Simulation summary

## amorphous Ga-Zn oxide (Ga:Zn = 2:1), Ga atom (bonded to 4 O; 3.78 Å from the defect) at an O vacancy (charge +2; the missing O was bonded to 2 Ga and 1 Zn; nearest metals Ga at 2.1 Å, Zn at 2.1 Å, Ga at 2.5 Å, Zn at 2.8 Å and Ga at 3.1 Å)
LAK on r2SCAN geometries results
remark: such values missed their lab check; a learned potential made the glass; includes a lasting rearrangement of the glass
⁷¹Ga quadrupolar coupling constant C_Q: 9.9 MHz